BaCuCo2F8 (No. 2) | r²SCAN+U shifted to the HSE06 gap | 589 nm refractive index along an indicatrix axis inclined at 32° to a: 1.48 | 589 nm refractive index along an indicatrix axis inclined at 43° to b: 1.55 | refractive index at 589 nm at 27° to the c axis: 1.56
C10H14N2O6S2 (P21/c) | r²SCAN+rVV10 shifted to the HSE06 gap | refractive index at 589 nm at 6° to the c axis: 1.66 | n(589 nm) nearly ⊥ bc: 1.91 | index of refraction along b at a wavelength of 589 nm: 1.96
BaLa3Mn4O10 (Cc) | r²SCAN+U shifted to the HSE06 gap | index of refraction along b at a wavelength of 589 nm: 1.63 | n_c(589 nm): 1.48 | refractive index at 589 nm normal to the bc plane: 2.15
Pb4EuSb3O13 (No. 8) | r²SCAN shifted to the HSE06 gap | index of refraction at 589 nm almost perpendicular to the ab-plane: 2.11 | index of refraction along b at a wavelength of 589 nm: 2.11 | 589 nm refractive index along an indicatrix axis inclined at 3° to a: 2.13
Na3Bi2Cl9 (No. 150) | r²SCAN+rVV10 shifted to the HSE06 gap | real part of the refractive index at 589 nm with the electric field perpendicular to c: 1.89 | n_c(589 nm): 1.93
Na2NpO2Cl4 (C2/m) | r²SCAN shifted to the HSE06 gap | index of refraction at 589 nm almost perpendicular to the ab-plane: 1.70 | 589 nm refractive index along an indicatrix axis inclined at 6° to a: 1.73 | index of refraction along b at a wavelength of 589 nm: 1.75
C13H12Cl2N4OS (P-1) | r²SCAN+rVV10 shifted to the HSE06 gap | refractive index at 589 nm at 19° to the c axis: 1.62 | 589 nm refractive index along an indicatrix axis inclined at 43° to b: 1.90 | 589 nm refractive index along an indicatrix axis inclined at 43° to a: 2.03
TlIrCl6 (No. 166) | r²SCAN shifted to the HSE06 gap+SOC | real part of the refractive index at 589 nm with the electric field perpendicular to c: 1.93 | n_c(589 nm): 1.94
AgIrCl6 (C2) | r²SCAN+rVV10 shifted to the HSE06 gap | 589 nm refractive index along an indicatrix axis inclined at 3° to a: 1.61 | index of refraction along b at a wavelength of 589 nm: 2.15 | index of refraction at 589 nm almost perpendicular to the ab-plane: 2.13
TeSeI2 (No. 8) | r²SCAN+rVV10 shifted to the HSE06 gap | 589 nm refractive index along an indicatrix axis inclined at 55° to a: 3.40 | index of refraction along b at a wavelength of 589 nm: 4.35 | refractive index at 589 nm at 33° to the c axis: 5.40
Gd2GeI2 (No. 164) | r²SCAN+rVV10 shifted to the HSE06 gap | real part of the refractive index at 589 nm with the electric field perpendicular to c: 2.05 | n_c(589 nm): 3.37
Na2GeIr2S6 (C2/m) | r²SCAN shifted to the HSE06 gap | n(589 nm, E ⊥ ab): 2.56 | index of refraction along b at a wavelength of 589 nm: 3.30 | RI at 589 nm (along a): 3.34
Ca2CrO4 (C2) | r²SCAN+U shifted to the HSE06 gap | index of refraction along b at a wavelength of 589 nm: 2.26 | refractive index at 589 nm at 34° to the c axis: 2.38 | 589 nm refractive index along an indicatrix axis inclined at 34° to a: 2.49
Ba3Rh2WO9 (No. 194) | r²SCAN shifted to the HSE06 gap | real part of the refractive index at 589 nm with the electric field perpendicular to c: 2.44 | n_c(589 nm): 2.52
C16H24MnN6O10S4 (P-1) | r²SCAN+rVV10 shifted to the HSE06 gap | 589 nm refractive index along an indicatrix axis inclined at 14° to a: 1.58 | refractive index at 589 nm at 6° to the c axis: 1.80 | 589 nm refractive index along an indicatrix axis inclined at 33° to b: 2.10
CeIn2WO8 (No. 65) | r²SCAN shifted to the HSE06 gap | RI at 589 nm (along a): 2.26 | index of refraction along b at a wavelength of 589 nm: 2.05 | n_c(589 nm): 2.24